First-principles data

Crystal; Space group; System; Method; Remark; Result
gas-phase reaction Si(OMe)3(OtBu) → Si(OMe)3 + OtBu; -; -; CCSD(T)//PBE0-D3(BJ); not checked against measurements; bond dissociation enthalpy at 298 K 534.4 kJ/mol
substitutional C on the Se site in a freestanding pentagonal PdSe2 monolayer; -; -; rev-vdW-DF2; such values missed their lab check; "trap level E_t − E_v (0/-) 1.60 eV; trap depth E_c − E_t (0/-) -0.21 eV; absolute (0/-1) transition level (vacuum level = 0) -4.00 eV"
Ru_ad on free-standing ML h-BN; -; -; rev-vdW-DF2; -; thermodynamically stable charge state with the Fermi level at mid-gap 0.00 e
gaseous HfF4(C2H4)⁻; -; doublet, anion of: (ethylene)tetrafluorohafnium; ωB97X-D3(BJ); -; zero-point vibrational energy (ZPVE) 1.591 eV
4H-silicon carbide; P63mc, No. 186; P_C-N_C, 4H polytype, charge +1, spin 1/2, on the hexagonal site of C and the hexagonal site of C, about C1 symmetry, nucleus: Si with 3 C at 1.86 to 1.87 Å and 1 N at 1.88 Å, 3.14 Å from the atom with the most spin; r2SCAN on HSE06 geometries; sensitive to the k-mesh; site spin magnetisation (Voronoi-cell integration) 0.020 electrons
cubic PtCu3; Pm-3m, No. 221; superlattice intrinsic stacking fault on (111), fault vector 1/3[-1-12]; r2SCAN meta-GGA; this method missed its lab check; fault energy per unit area 33.1 mJ/m²
elementary step CH3CH(C)NCHC* + O* → CH3C(C)NCHC* + OH* on Ni(111); -; -; RPBE//rev-vdW-DF2; not checked against measurements; energy change of the surface reaction, each species adsorbed on its own -0.26 eV
OH-terminated amorphous SiO2 (4.1 OH/nm²); -; reaction O-H* + Sn(NMe2)4 → O-Sn(NMe2)3* + HNMe2 (first ligand exchange), 1.45 nm² surface cell; r2SCAN+rVV10; one patch of a glass that a learned potential made; "zero-point energy correction to the adsorption energy before reaction -0.01 eV; ΔZPE of reaction (separated reactants → separated products) 0.01 eV"
hydroxylated bixbyite-type In2O3(111) (3.4 bridging OH nm⁻²); -; "band of the rock of CH3 bonded to Si (mixed with the antisymmetric Si-C stretch of CH3 bonded to Si; the 2nd highest in wavenumber of 3 such; 2 modes per cell) at the reacting site after the step O-H* + SiMe3(NMe2) → O-SiMe3* + HNMe2, cell area 1.8 nm²"; DFT (PBEsol); "not checked against measurements; the product may have lower forms"; I_IR per cell (E ⊥ surface) 1.6 km/mol
an 8-layer stack of H-MoTe2 in AbA BcB CaC AbA BcB CaC AbA BcB stacking; -; sites lettered from the bottom, anions in capitals; optB86b-vdW; not checked against measurements; "E_v vs. top-surface vacuum level -5.033 eV; E_C − E_vac,top -4.421 eV"
adsorbed HF on rutile SnO2(110) after fluorination to 4.7 terminal plus 4.7 bridging F per nm²; -; intact molecule, surface coverage 0.78 nm^-2; ωB97M-V//r2SCAN+rVV10; "not checked against measurements; depends on the slab's thickness"; adsorption energy (negative if bound) -0.43 eV
the aqueous cleavage of the Si-Si bond of SiH3-SiH3 (a cluster model of silicon) by water (helped by NH3); -; 3 further explicit waters, etchant at 1 mol/L, associative path; DLPNO-CCSD(T)/CBS//B3LYP-D4 plus ωB97M-V/SMD solvation; this method missed its lab check; "effective activation Gibbs energy at 25 °C (maximum rise above the lowest preceding minimum, reactants included) 92.8 kJ/mol; log10(k_Eyring/s⁻¹) per bond at 25 °C with 1 mol/L etchant -3.5"